{"formula": "Cr2BrCl5", "case": "atomically thin sheet", "xc": "SevenNet-l3i5 (machine-learned potential)", "remark": "doubtful: the cell and its end members may not have kept one structure", "energy of mixing from CrCl3 and CrBr3 as such sheets [meV/atom]": 5.889}